Calculated properties

| formula | system | functional | remark | result |
|---|---|---|---|---|
| Bi at the Σ9 (111)/(-1-15)[1-10] asymmetric tilt grain boundary in fcc Cu | substituting for Cu 1.0 Å from the boundary plane, one solute atom per 1.00 nm² | r2SCAN | this method missed its lab check | dopant or impurity segregation energy, bulk Cu substitutional site as zero (negative if trapped) -0.77 eV |
| a shorted capacitor of wurtzite Al0.67Sc0.33N (0001) between Rh-ended RhAl(001) electrodes | 8 cation planes thick, ordered alloy with zigzag chains of the rarer cation, CsCl-type RhAl strained to fit the film, abrupt single-domain model, polarized from bottom to top, with one N moved from the film's outermost layer into the electrode at the bottom interface, one per 83 Å², neutral cell | PBEsol on r2SCAN+rVV10 geometries | not checked against measurements; the electrode is strained by up to 5.3% | N transfer energy from the film into the electrode 3.27 eV |
| OH-terminated m-HfO₂(-111) (terminal OH: 2.3 nm⁻², bridging OH: 2.3 nm⁻²) | N atom (in C12H30N4W; bonded to C and W, and to Hf of the surface) of reacted W(NtBu)2(NMe2)2 (turned into C12H31N4OW (with OH from the slab, on Hf and O)), surface concentration Γ = 0.57 nm⁻² | PBEsol ΔSCF on r2SCAN+rVV10 geometries | its lab check passed, but had no case like this; other products may be lower | N 1s BE (vs. E_vac of the adsorbate-free surface, one-point calibration to experiment) 401.97 eV |
| α-cristobalite SiO2(101) with 4.9 single silanols per nm² | band of the antisymmetric deformation of CH3 bonded to Si (6 modes per cell) at the reacting site before the step O-SiMe3* + AlCl3 → O-AlCl2* + SiMe3Cl (earlier: SiMe3(NMe2) binds at O-H and loses NMe2 as HNMe2), 1.6 nm² cell | rev-vdW-DF2 | not checked against measurements | out-of-plane IR intensity per cell 9.8 km/mol |
| BH₂ adsorbed on Ir(111) already carrying 7.8 Cl adatoms per square nanometre | cell cross-section 1.03 nm^2 | r2SCAN+rVV10//rev-vdW-DF2 | the same calculation in rev-vdW-DF2 missed its lab check on clean surfaces; the layer rearranges into a higher form than its reference, and a lower one may exist; an adsorbed state may be short-lived; the search may have missed a lower arrangement of the layer | energy of formation from BH₃(g) and H₂(g) -1.73 eV; coverage-induced change in adsorption energy from the clean surface (positive if weaker) 0.89 eV |
| reaction HCOOH* → HCO* + OH* on Ru(10-15) precovered with 1.2 dmpd per nm² | 1.69 nm² cell, dmpd: 2,4-dimethylpentadienyl | r2SCAN+rVV10//rev-vdW-DF2 | the same calculation in rev-vdW-DF2 missed its lab check on clean surfaces' barriers; the clean surface's cell may differ in width | coverage-induced shift of the transition-state energy from its clean-surface value, both relative to the gas phase 0.15 eV |
| gaseous PbI4 | name: lead tetraiodide | G0W0@ωB97X-D3(BJ)//ωB97X-D3(BJ) | - | negative of the energy of occupied level 1 relative to vacuum, counted from the highest, degenerate levels grouped 10.0 eV |
| zinc-blende ZnS(110), with one H2S for each top Zn, a third of them split into SH and H | etch step *Zn + *SH + HCl(g) + H2O(g) → *Zn-Cl + H2O(g) + H2S(g) (HCl turning SH into H2S, with H2O as the proton's relay), 1.22 nm² cell | RPBE//r2SCAN+rVV10 | not checked against measurements; the reference surface relaxed to a lower form | coadsorption energy of the two molecules before reaction (negative = bound) -0.13 eV; E_rxn, isolated reactants to isolated products -0.47 eV; ΔE_rxn (separated reactants → separated products, most favourable site found) -0.45 eV; reaction energy to the adsorbed products, referenced to the separated reactants, excluding desorption 0.32 eV |